First-principles data

We ran rev-vdW-DF2 on the reaction CHCHCCCH* → C2H2* + CHCC* on Co/Si-terminated CoSi2(110) and found that its C–C separation in the transition state of the bond undergoing scission is 2.20 Å, its magnitude of the imaginary frequency at the transition state in the rigid-slab approximation is 68 cm-1, its net Bader charge of the adsorbate at the transition state is -3.08 e and its ZPE(TS) − ZPE(reactant state) is -0.09 eV.